{"compound": "μ-Nb6Fe7", "space_group": "R-3m", "method": "r2SCAN meta-GGA", "smallest iron–iron separation d_min [Å]": 2.45, "smallest niobium–niobium separation d_min [Å]": 2.54, "dNN(Nb–Fe) [Å]": 2.74}